DFT results

Compound & Space group & Method & Remark & Result \\
\hline
HgTe$_{3}$Zn$_{2}$ & #9 & r2SCAN+rVV10 & - & D$_{calc}$ 6.57 g/cm3; signed distance to the hull of all other phases (positive above) 4 meV/atom; cohesive energy (E$_{coh}$) 2.34 eV per atom \\
PbPd$_{2}$Sm & #51 & r²SCAN & - & formation energy -0.7 eV per atom \\
Cs4TlPb2BiF12 & R-3 & PBE0 & - & net magnetic moment μ 0.0 μ_B/atom \\
F$_{3}$NbO$_{3}$Se & #143 & r2SCAN+rVV10 & - & net magnetic moment μ 0.0 μ_B/atom \\
Li$_{2}$O$_{4}$SiSr & #121 & r²SCAN & - & formation energy -2.9 eV per atom \\
Ba$_{3}$O$_{32}$P$_{8}$PdV$_{4}$ & #1 & HSE06 & the magnetic order is undecided & highest magnetic moment on any atom 0.79 μ_B; magnetic polarization J 0.07 T; min(E$_{non}$-FM) − E$_{FM}$ 0.0 meV per magnetic atom \\
Au$_{5}$Ca$_{8}$Ni$_{3}$ & #35 & r²SCAN & - & shear modulus μ 24 GPa; Young's modulus E 62 GPa \\
Be$_{8}$Hf$_{9}$Te$_{8}$ & #164 & r2SCAN+rVV10 & - & mean atomic volume 21 Å³ per atom \\